First-principles data

* ordered Sn0.5Ge0.5Se2 (P-3m1, #164), +2% biaxial strain in the (0001) plane: LDA computed band gap 0.00 eV
* rock salt InAs (Fm-3m, #225): WC elastic constant C44 17.64 GPa, Poisson's ratio (Hill average) 0.321, longitudinal speed of sound in a polycrystal 4.002 km/s, transverse speed of sound in a polycrystal 2.055 km/s, elastic Debye temperature 242.1 K; vs experimental value: InAs (F-43m): Poisson's ratio 0.28 (polycrystal), longitudinal speed of sound 4.28 km/s, transverse speed of sound 2.35 km/s; InAs (sphalerite, F-43m): Debye temperature 249 K (0 K)
* Cu2Cd2N (P4/mmm, #123): AM05 (remark: doubtful: it relaxed to a cell whose proportions differ from the given one's by over 8%) density of states within about 0.2 eV of the Fermi level 0.349 states/eV per atom
* Sc4O3S3 (P2/m, #10), at 4 GPa: r2SCAN+D3(BJ) volume 14.9 Å³/atom